Calculated properties

Compound & Symmetry & System & Theory & Remark & Result \\
\hline
gas-phase dissociative ionization e⁻ + BCl2(acac) → BCl(acac)⁺ + Cl + 2 e⁻ & - & acac: acetylacetonato & CCSD(T)//ωB97X-D3(BJ) & not checked against measurements & thermochemical threshold energy at 0 K 9.52 eV \\
amorphous In-Ga-Zn oxide (In:Ga:Zn = 1:2:1) & - & O atom (bonded to 1 In, 1 Ga and 1 Zn at 1.84 to 2.05 Å), defect-free, quenched sample 6 & r2SCAN with semicore states & such values missed their lab check; a learned potential made the glass & quadrupole coupling C_Q of ¹⁷O 5.32 MHz \\
Ta2AlC & No. 194 & Re_i diffusion & DFT-r2SCAN & not checked against measurements & migration barrier (within the (001) plane) 1.24 eV; upper bound on the migration barrier (in all three dimensions) 8.98 eV; solution energy at the highest saddle (against bulk Re) 3.43 eV \\
bare TiN(100) & - & N atom (in C9H24N3Zr; bonded to 2 C and Zr, and to Ti of the surface; one of 2 alike) of the adsorbed product of the step Zr(NEtMe)4 → Zr(NEtMe)3* + NEtMe*, coverage 0.86 per nm² & r2SCAN ΔSCF on r2SCAN+rVV10 geometries & not checked against measurements; the product may have lower forms & initial-state part of the N 1s shift (relative to N bonded to 2 C and Zr in gaseous Zr(NEtMe)4, after adding the adsorbate-free surface's work function) 1.00 eV \\
GaN (gallium nitride) & - & Pt_Ga, charge +2, spin 1/2, about Cs symmetry, nucleus: Pt with 4 N at 1.96 to 1.98 Å, part of the defect and with the most spin & DD-PBE0 on HSE06 geometries & transition-metal guests' couplings missed their lab check; the orbital term is left out, and may be large & axial ¹⁹⁵Pt hyperfine coupling b (A∥ = a + 2b) 265 MHz \\
baddeleyite-type hafnium oxide & - & Ba_Hf-H_i, charge 0, spin 1/2, about C1 symmetry, nucleus: O with 3 Hf at 2.00 to 2.88 Å, 1 O at 2.04 Å and 1 Ba at 2.44 Å, 2.04 Å from the atom with the most spin & PBEsol on HSE06 geometries & this charge is never the stable one & isotropic ¹⁷O hyperfine coupling a -47.7 MHz; axial ¹⁷O hyperfine coupling b (A∥ = a + 2b) -64.4 MHz; quadrupole coupling eQVzz/h of ¹⁷O -5.51 MHz; net spin on the atom (in its Voronoi cell) 0.395 electrons \\
BAs (boron arsenide) & No. 216 & APB on (112), supercell containing two inequivalent boundaries, period 30 Å & DFT-r2SCAN & not checked against measurements; an upper limit for either boundary, as the two edges lie on different ones & calculated band gap narrowing 0.580 eV \\
8-formula-unit SrTiO3 perovskite supercell with 6 Ba substituted for Sr and 6 Zr for Ti & - & single SQS realization, stress-free, space group Cm, pseudocubic a ≤ b ≤ c, single-domain, 0 K, fixed-strain (clamped) response & DFT (LDA) & the same calculation in r2SCAN+rVV10 missed its lab check; the cell is polar, so this may be a frozen ferroelectric's response; omits the quantum motion that keeps real SrTiO3 non-polar & mean static permittivity 59.2; static permittivity along a 67.5; static permittivity along b 67.5; static permittivity along c 42.6 \\
amorphous In-Zn mixed oxide with a molar In-to-Zn ratio of 1:2 & - & O atom (neighbours Zn at 1.93 Å (which has 4 O), Zn at 1.97 Å (4 O), Zn at 1.97 Å (4 O), In at 2.20 Å (5 O); 2.74 Å from the defect) at an O vacancy (charge 0; the missing O was bonded to 2 In and 2 Zn; nearest metals Zn at 1.7 Å, In at 2.1 Å, In at 2.1 Å, Zn at 2.7 Å and Zn at 3.3 Å) & HSE06 on r2SCAN geometries & such values missed their lab check; a learned potential made the glass; it may ionize in a larger cell; the sign means little, as η is near 1 & quadrupole coupling C_Q of ¹⁷O -2.07 MHz; field-gradient asymmetry η 0.92 \\
2×1-reconstructed Si(100) slab with both atoms of every dimer singly Cl-terminated & - & O atom (in C4H12O4Ti; bonded to C and Ti, and to Si of the surface) of reacted Ti(OMe)4 (turned into C4H12ClO4Ti (with Cl from the slab, on Si)), adsorbate coverage of 0.85 per nm² & HSE06 ΔSCF on r2SCAN+rVV10 geometries & its lab check passed, but had no case like this; other products may be lower & core-level O 1s binding energy (from the vacuum level of the adsorbate-free surface, calibrated to one measured line) 537.82 eV \\
amorphous In-Ga mixed oxide with a molar In-to-Ga ratio of 1:5 & - & O atom (bonded to 3 Ga; 2.45 Å from the defect) at an O vacancy with two H 4.2 and 7.2 Å away (charge +2; as one H on metal and a hydroxyl; the missing O was bonded to 3 Ga; the metals nearest to the vacant site are Ga at 1.9 Å, Ga at 2.2 Å, Ga at 2.3 Å, Ga at 3.0 Å and Ga at 3.0 Å) & HSE06 on r2SCAN geometries & such values missed their lab check; a learned potential made the glass & quadrupole coupling C_Q of ¹⁷O 4.94 MHz \\
SiOₓ (amorphous, x = 1.5, cell formula Si44O66) & - & reaction Si-Si + H2 → Si-H + H-Si of one molecule with one Si-Si bond, at one 2.41 Å bond picked as typical, with the attacked Si bonded to 4 Si, and the leaving Si to 2 O and 2 Si at angles of 102°, 110° and 118° to the bond & r2SCAN+rVV10 & the glass is a bond-switching model; other bonds change too & zero-point correction to the transition-state energy (relative to the free gas and the empty glass) 0.09 eV \\
amorphous In-Ga-Zn oxide (In:Ga:Zn = 1:4:1) & - & H atom (neighbours Zn at 1.72 Å (which has 3 O), Zn at 1.73 Å (3 O), In at 2.36 Å (5 O); nearest O at 2.63 and 2.69 Å) at an O vacancy holding two H (charge 0; as two H on metals; the missing O was bonded to 1 In, 1 Ga and 2 Zn; nearest metals Zn at 1.9 Å, Zn at 2.0 Å, In at 2.2 Å, Ga at 2.3 Å and Ga at 3.6 Å) & HSE06 on r2SCAN geometries & such values missed their lab check, which had only other elements; a learned potential made the glass; includes a lasting rearrangement of the glass & quadrupole coupling C_Q of ²H -0.042 MHz; field-gradient asymmetry η 0.53 \\
isolated slab with 8 metal-atom layers built from bulk P42/nmc ZrO2 in the (100) orientation & - & indexed with a = 3.6 Å, b = 3.6 Å, c = 5.2 Å, O adatoms in a peroxo configuration, 3 per 37 Å² cell on each face & r2SCAN+rVV10 & not checked against measurements; it may have no barrier to the lower form; only metastable & mean cation Bader charge in cation layer 7 (counted from the face with the higher vacuum level) 2.66 e; mean cation Bader charge in cation layer 8 (counted from the face with the higher vacuum level) 2.63 e \\
a Ga dangling bond (backed by two As and one O) with added NH2 near the interface of Al2O3 on Ga-terminated GaAs(001) & - & 0.7 Å into the GaAs from interface 1, the upper cation-terminated (001) face of GaAs against Al2O3 & DFT-r2SCAN & one site in one model; the passivant also bonds to other atoms; this method missed its lab check & N-H bond length (charge state 0) 1.017 Å; harmonic N-H stretch wavenumber (charge state 0) 3462 cm-1; anharmonic N-H stretch wavenumber (charge state 0) 3305 cm-1; harmonic N-D stretch wavenumber (charge state 0) 2529 cm-1; anharmonic N-D stretch wavenumber (charge state 0) 2445 cm-1 \\
gaseous Sn(NHMe)(NEtMe) & - & name: (ethylmethylamido)(methylamido)tin & binary-encounter-Bethe (BEB) theory on Hartree-Fock orbitals with an ωB97M-V threshold & this method missed its lab check & peak total electron-impact ionization cross section 20.0 Å² \\